First-principles data

According to r2SCAN+rVV10, one Xe atom in Si<sub>30</sub>C<sub>10</sub>O<sub>55</sub>H<sub>30</sub> model of organosilicate glass (SiCOH) with a methyl-to-silicon ratio of 1:3 (saddle point at a single cell's diffusion bottleneck, whose center is 1.5 Å from the closest atom of the guest-free glass, closest contact d(Xe–H) = 2.81 Å) (remark: the glass is a bond-switching model) has a Bader charge of Xe of 0.05 e, a largest displacement of an atom of the glass of 2.55 Å and a strain energy of the glass of 0.93 eV.